Computed values

Sr2Cu4GeP3 in P-4m2, No. 115, Sb substituting for P (Sb_{P}) (4-fold site), on 1 of 12 sublattice sites / MS-B86bl (remark: doubtful: it includes the strain energy of another functional's geometry) / substitution energy 0.11 eV